Calculated properties

RPBE//rev-vdW-DF2 run on H2O* on Ir(211) at an acac precoverage of 1.6 nm⁻², 1.82 nm² cell, acac: acetylacetonate (remark: the same calculation in rev-vdW-DF2 missed its lab check on clean surfaces; the layer rearranges into a lower form than its reference; the search may have missed a lower arrangement of the layer) finished: chemisorption or physisorption energy (negative if bound) = -0.33 eV
PBEsol ΔSCF on r2SCAN+rVV10 geometries run on hydroxylated wurtzite ZnO(10-10), with 3.0 terminal OH, 3.0 bridging OH and 3.0 H2O per nm², Si atom (in C3H9Si; bonded to 3 C, and to O of the surface) of reacted SiMe3Cl (split into C3H10OSi (with OH from the slab, with no bond to the surface) and Cl (on Zn)), coverage 0.75 per nm² (remark: its lab check passed, but had no case like this; other products may be lower) finished: Si 2p3/2 core-level binding energy (CLBE, from the surface's pre-adsorption vacuum level, aligned to one measured peak) = 105.60 eV
LAK on r2SCAN geometries run on amorphous In-Ga-Zn-O (In:Ga:Zn = 1:2:1), O atom (bonded to 1 In and 2 Ga; 2.98 Å from the defect) at interstitial H (charge -1; as H on metal; nearest metals Ga at 1.7 Å, In at 2.1 Å, Zn at 3.5 Å, Ga at 3.6 Å and Ga at 3.8 Å) (remark: such values missed their lab check; a learned potential made the glass; usually not the lowest form at this charge; includes a lasting rearrangement of the glass) finished: ¹⁷O quadrupolar coupling constant C_Q = 5.47 MHz
r2SCAN+rVV10 on r2SCAN geometries run on interstitially incorporated Ni in amorphous Al3O3N, EF = Eg/2 above the VBM (remark: not checked against measurements; a learned potential made the glass) finished: lowest-energy charge state = 1 e
HSE06 run on zinc-blende BN, point defect Mn_B, charge +2, spin 1, about Td symmetry, nucleus: B with 4 N at 1.55 to 1.56 Å, 5.13 Å from the atom with the most spin, mean of 12 alike (remark: in a test radical the isotropic part was over 25% off the all-electron value) finished: ¹¹B Fermi contact term A_iso = 0.27 MHz, dipolar hyperfine coupling T of ¹¹B (A∥ = a_iso + 2T) = 0.14 MHz
r2SCAN run on amorphous In-Ga-Zn-O (In:Ga:Zn = 10:1:1), O atom (bonded to 3 In and 1 Zn; 3.23 Å from the defect) at an O vacancy holding one H (charge -1; as H on metal; the missing O was bonded to 4 In; nearest metals In at 2.0 Å, In at 2.5 Å, In at 2.5 Å, Ga at 2.7 Å and In at 3.2 Å) (remark: such values missed their lab check; a learned potential made the glass; it may ionize in a larger cell; metals trap two of the electrons, and in HSE06 such forms are almost never as stable as charge +1; includes a lasting rearrangement of the glass) finished: ¹⁷O quadrupolar coupling constant C_Q = 3.10 MHz, quadrupolar asymmetry = 0.68
TASK run on P on Si's site with added H near the interface of nitrided SiO2 on 4H-SiC(11-20), depth 2.2 Å in 4H-SiC, interface 1 (remark: one site in one model; shallow levels aren't counted; its depth differs with its charge) finished: most stable defect charge state at the valence-band edge of 4H-SiC = 2 e, stable charge state at the CBM of 4H-SiC = 0.00 e
r2SCAN+rVV10 run on amorphous Zn2SiO4, reaction Si-O + H2 → Si-H + H-O of one molecule with one Si-O bond, at one 1.6 Å bond picked for a low transition state, with the attacked Si bonded to 4 O, and the leaving O to 1 Si and 1 Zn at an angle of 109° to the bond, at the transition state (remark: a learned potential made the glass; reducing the cations instead may be far more favourable; the highest of 2 saddles; a higher saddle may lie on the way) finished: net Bader charge of the silicon atom under attack = 3.12 e, partial charge (Bader) on the leaving O = -1.44 e, net Bader charge on the reacting molecule's attacking H = -0.57 e, Bader charge of the transferred hydrogen = 0.66 e
r2SCAN run on In-Ga-O in the amorphous phase (In:Ga at. ratio 1:1), O atom (bonded to 1 In and 2 Ga; 3.39 Å from the defect) at an O vacancy (charge +2; the missing O was bonded to 2 In and 1 Ga; nearest metals In at 2.3 Å, In at 2.4 Å, Ga at 3.3 Å, In at 3.4 Å and In at 3.6 Å) (remark: such values missed their lab check; a learned potential made the glass) finished: ¹⁷O quadrupolar coupling constant C_Q = 6.32 MHz, quadrupolar asymmetry = 0.33
rev-vdW-DF2 run on bare Ru(0001), band of the symmetric C-H stretch of CH3 bonded to three Ru (one mode per cell) at the reacting site after the step AlMe2(OiPr) → AlMe(OiPr)* + Me*, 1.0 nm² cell (remark: not checked against measurements; the product may have lower forms) finished: out-of-plane IR intensity per cell = 0.0 km/mol
HISS run on O-site C with added H close to the a-SiO2/a-InGaZnO4 interface, z = 4.0 Å into amorphous InGaZnO4, with z = 0 at interface 1 (remark: one site in one model; the glass itself may hold the carrier; the passivant doesn't stay bonded at the defect; includes a wider rearrangement of the stack; an unsure charge correction; its depth differs with its charge; the same calculation in HSE06 missed its lab check) finished: defect level (+7/+5) above EV of a-InGaZnO4 = 3.07 eV
RPBE on rescaled r2SCAN geometries run on Al3Ni2 (space group #164), F trapped at a vacancy of Al, lowest-energy Al site (remark: not checked against measurements; includes the vacancy's move to another kind of site) finished: log₁₀ cv for 50% F trapping at 100 °C (cv in vacancies per host atom) = -9.6, log₁₀ cv for 50% F trapping at 400 °C (cv in vacancies per host atom) = -5.6, log₁₀ cv for 50% F trapping at 800 °C (cv in vacancies per host atom) = -3.8
rev-vdW-DF2 run on a bilayer of α-In2Se3-type Al2Te3 (fourfold side down) in AbBcA BaAcB stacking, sites lettered from the bottom, anions in capitals (remark: not checked against measurements; rough, as the gap is nearly or fully closed) finished: valence-band maximum (VBM) vs. vacuum above the slab = -5.706 eV, E_CBM − E_vac (top side) = -5.672 eV
RPBE-D3//r2SCAN+rVV10 run on CoCp2 adsorbed on hydroxylated monoclinic HfO2(001), with 7.6 bridging OH per nm², adsorbed without dissociation, 0.95/nm² (remark: not checked against measurements) finished: E_slab+ads − E_slab − E_ads,free = -0.65 eV
r2SCAN run on Cr_i in a-SiCN:H ([H] = 39 at.%), q = +2, ensemble mean over amorphous models, lowest-energy site in each (remark: the glass is a bond-switching model) finished: net Bader charge of Cr = 1.26 e, total spin magnetic moment = 4 μ_B
r2SCAN run on wurtzite GaN (space group #186), (Si_Ga–Va_Ga) defect complex, charge -1, C1 symmetry, local vibrational mode: the 5th highest of 6 found about its light atoms, in a phonon gap (remark: the defect has a further local mode, which wasn't calculated) finished: kinetic energy distribution (KED) fraction for the Si atom in the defect = 0.39, fractional contribution to the kinetic energy of the mode from one nitrogen atom located 1.79 Å from the defect silicon = 0.10, fraction of the mode's kinetic energy on an N atom 1.80 Å from the defect's Si (larger fraction of 2 such atoms) = 0.09, fractional contribution to the kinetic energy of the mode from one nitrogen atom located 1.69 Å from the defect silicon = 0.07, kinetic energy distribution (KED) fraction for the more weakly contributing of 2 N atoms located 1.80 Å from the defect Si = 0.04, fraction of the mode's kinetic energy on a nearby N atom (larger contribution of 2 such atoms) = 0.04
r2SCAN+rVV10//rev-vdW-DF2 run on reaction Si3H8* + Cl* → SiH3SiH2SiH2* + HCl* on Si-terminated PtSi(011) (axes b < a < c) precovered with 6.3 Cl per nm², slab area 1.58 × 10⁻¹⁴ cm² per cell (remark: not checked against measurements; the layer rearranges into a higher form than its reference, and a lower one may exist) finished: surface reaction energy ΔE, each adsorbate in its own cell = 0.15 eV
r2SCAN ΔSCF on r2SCAN+rVV10 geometries run on Si(100)-(2×1):F with F–Si–Si–F dimers, O atom (in O2Ru; bonded to Ru) of reacted RuO4 (split into O2Ru (on Si) and 2 × O (on Si)), surface concentration Γ = 0.85 nm⁻² (remark: its lab check passed, but had no case like this; other products may be lower; less sure, as electrons probably drifted into a level that the hole pulls down) finished: O 1s core-level binding energy (CLBE, from the surface's pre-adsorption vacuum level, aligned to one measured peak) = 536.49 eV
r2SCAN run on In-Zn-O in the amorphous phase (In:Zn at. ratio 5:1), In atom (bonded to 6 O; 3.67 Å from the defect) at an O vacancy (charge +2; the missing O was bonded to 1 In and 2 Zn; nearest metals Zn at 2.0 Å, Zn at 2.1 Å, In at 2.3 Å, Zn at 3.2 Å and In at 3.6 Å) (remark: such values missed their lab check, which had only other elements; a learned potential made the glass) finished: ¹¹⁵In nuclear quadrupole coupling constant (C_Q) = 215 MHz, quadrupolar asymmetry = 0.47
r2SCAN+rVV10//rev-vdW-DF2 run on C adatom layer on the (100) face of rhodium, slab area 1.16 × 10⁻¹⁴ cm² per cell (remark: the surface itself rearranges) finished: adsorbate formation energy averaged over the layer, 15.5 nm⁻², with chemical potentials set by CH4(g) and H2(g) = 1.56 eV
HSE06 run on F dopant at the O site of amorphous In-Ga-O with cation ratio In:Ga = 1:5, O position with first-shell Ga at 1.84, 1.90, 1.98 Å in the undefected host, EF at the CB minimum, (1/2)F2 and (1/2)O2 as energy references (remark: a learned potential made the glass; not checked against measurements; one site in one model) finished: charged-state formation energy (q = +1) = -0.34 eV
HSE06 on r2SCAN geometries run on amorphous In-Ga-Zn-O (In:Ga:Zn = 2:1:2), Zn atom (bonded to 4 O; 3.53 Å from the defect) at an O vacancy holding one H (charge -1; as H on metal; the missing O was bonded to 1 In, 1 Ga and 1 Zn; nearest metals Ga at 1.5 Å, Zn at 1.9 Å, In at 2.0 Å, Zn at 3.4 Å and Zn at 3.7 Å) (remark: such values missed their lab check; a learned potential made the glass; it may ionize in a larger cell; metals trap two of the electrons, and in HSE06 such forms are almost never as stable as charge +1) finished: ⁶⁷Zn NMR quadrupolar coupling parameter C_Q = 21.5 MHz
optB88-vdW//rev-vdW-DF2 run on Cp adsorbed on Si-terminated NiSi2(111) precovered with 7.8 O per nm², slab area 1.15 × 10⁻¹⁴ cm² per cell (remark: the same calculation in rev-vdW-DF2 missed its lab check on clean surfaces; the layer has a lower arrangement that the search missed; the search may have missed a lower arrangement of the layer; may include a further rebuilding of the surface) finished: formation energy w.r.t. CH4(g) + H2(g) = 5.14 eV, ΔΔE_ads vs. clean surface (positive = weaker binding) = 0.04 eV
ωB97M-V with measured sublimation enthalpies run on the reaction NiCp(NO)(g) + 23/2 O3(g) → Ni(s) + 5 CO2(g) + 1/2 N2(g) + 23/2 O2(g) + 5/2 H2O(g) (remark: this method missed its lab check) finished: reaction enthalpy ΔH at T = 298 K = -50.72 eV